{"compound": "Fe2Co2In", "space_group": "R-3m", "method": "HSE06", "net magnetic moment μ [μB/atom]": 1.90}